zircon (O$_4$SiZr) by DFT-PBEsol → D$_{calc}$ 4.644 g/cm3, mean NN distance 1.720 Å, unit-cell parameter c 5.990 Å, mean bond length at the Zr site for 8-fold coordination 2.193 Å; vs expt.: density 4.68 g/cm³ (zircon, theoretical density), a = 6.607, c = 6.009 Å (zircon, natural, slightly radiation-damaged, R200 size fraction, X-ray powder diffraction)
Co$_2$Mo in Fd$\bar{3}$m by DFT-PBE → D$_{calc}$ 9.766 g/cm3, mean NN distance 2.477 Å, mean bond length at the Mo site for 16-fold coordination 2.777 Å
GaO$_6$Sc$_3$ in R3 by DFT-PBE → D$_{calc}$ 4.343 g/cm3, mean NN distance 2.029 Å, unit-cell parameter a 5.297 Å, unit-cell parameter c 14.19 Å, mean bond length at the Sc site for 6-fold coordination 2.141 Å
AlEuGa$_3$ in I4mm by DFT-PBE → D$_{calc}$ 6.162 g/cm3, mean NN distance 2.716 Å, unit-cell parameter a 4.432 Å, unit-cell parameter c 10.65 Å, mean bond length at the Ga site for 4-fold coordination 2.620 Å, mean bond length at the Al site for 4-fold coordination 2.586 Å
ordered Zn$_{0.4}$Cd$_{0.6}$S$_{0.2}$Se$_{0.4}$Te$_{0.4}$ in Cm by DFT-PBE → D$_{calc}$ 5.300 g/cm3, mean NN distance 2.568 Å, unit-cell parameter a 14.21 Å, b-axis lattice constant 4.320 Å, unit-cell parameter c 10.66 Å, angle between the a and c axes of the conventional cell 119.0 degrees
CaPb in P4/mmm by DFT-PBEsol → D$_{calc}$ 7.152 g/cm3, mean NN distance 3.383 Å, mean bond length at the Ca site for 12-fold coordination 3.446 Å, mean bond length at the Pb site for 12-fold coordination 3.446 Å
S$_3$Te$_5$ in Pm$\bar{3}$m by DFT-PBE → D$_{calc}$ 5.682 g/cm3, mean NN distance 2.993 Å, unit-cell parameter a 5.987 Å, mean bond length at the Te site for 6-fold coordination 2.993 Å, mean bond length at the S site for 6-fold coordination 2.993 Å
CoFeNiW in Cmme by DFT-PBEsol → D$_{calc}$ 12.90 g/cm3, mean NN distance 2.494 Å, unit-cell parameter a 5.036 Å, b-axis lattice constant 7.269 Å, unit-cell parameter c 5.026 Å, mean bond length at the W site for 12-fold coordination 2.534 Å
ordered Na$_{0.75}$Li$_{0.25}$F in Pm$\bar{3}$m by DFT-PBE → D$_{calc}$ 2.623 g/cm3, mean NN distance 2.291 Å, unit-cell parameter a 4.581 Å, mean bond length at the Li site for 6-fold coordination 2.291 Å, mean bond length at the Na site for 6-fold coordination 2.291 Å
Co$_4$SiV in Pmc2$_1$ by DFT-PBEsol → D$_{calc}$ 8.291 g/cm3, mean NN distance 2.329 Å, unit-cell parameter a 3.660 Å, b-axis lattice constant 7.137 Å, unit-cell parameter c 4.827 Å, mean bond length at the V site for 10-fold coordination 2.412 Å
O$_8$SnW$_3$ in Immm by DFT-r2SCAN → D$_{calc}$ 9.630 g/cm3, mean NN distance 1.997 Å, unit-cell parameter a 5.866 Å, b-axis lattice constant 6.751 Å, unit-cell parameter c 6.950 Å, mean bond length at the Sn site for 6-fold coordination 2.084 Å
Na$_2$NbO$_6$Sb in Fm$\bar{3}$m by DFT-PBE → D$_{calc}$ 4.760 g/cm3, mean NN distance 2.143 Å, unit-cell parameter a 7.925 Å, mean bond length at the Na site for 12-fold coordination 2.802 Å